Calculated properties

[PBE+D3(BJ)] Ta2CuS4 (space group P3m1), Se substituting for S (site 3 of 4), 1 in 16: lattice parameter a = 3.335 Å, lattice parameter c = 12.59 Å, average bond length at the dopant site (3 nearest neighbors) = 2.585 Å, change in average atomic volume = 0.886 %
[r2SCAN meta-GGA] V₆SiAs (space group Pm3̄), germanium-for-arsenic substitution, 1/4 substitution: lattice parameter a = 4.701 Å, average bond length at the dopant site (12 nearest neighbors) = 2.643 Å, change in average atomic volume = 0.198 %
[DFT (PBEsol)] Cr₂TiS₄ (space group C2/m): lattice parameter a = 12.56 Å, cell length b = 3.375 Å, lattice parameter c = 5.983 Å, ρ = 4.161 g/cc, nearest-neighbor distance averaged over all atoms = 2.358 Å, ∠(a, c) of the conventional cell = 118.1 °
[r2SCAN meta-GGA] rock-salt BaS (space group Fm-3m), La substituting for Ba, 12.5% La: lattice parameter a = 6.336 Å, average bond length at the dopant site (6 nearest neighbors) = 3.016 Å, change in average atomic volume = -3.962 %
[r2SCAN meta-GGA] In₄PSb₃ (space group Pmm2): lattice parameter a = 4.518 Å, cell length b = 9.068 Å, lattice parameter c = 6.378 Å
[PBE+D3(BJ)] In₄Te₂SeS (space group P3m1): lattice parameter a = 4.145 Å, lattice parameter c = 16.99 Å
[rev-vdW-DF2] Zr₂SSe₃ (space group P3m1), arsenic-for-selenium substitution (site 2 of 3), 1/12 substitution: lattice parameter a = 3.737 Å, lattice parameter c = 11.99 Å, average bond length at the dopant site (3 nearest neighbors) = 2.679 Å, change in average atomic volume = -1.349 %
[DFT (PBEsol)] HgZnS₂ (space group P3m1), silver-for-mercury substitution (site 1 of 2), 1/8 substitution: lattice parameter a = 3.931 Å, lattice parameter c = 13.14 Å, average bond length at the dopant site (4 nearest neighbors) = 2.428 Å, change in average atomic volume = -1.140 %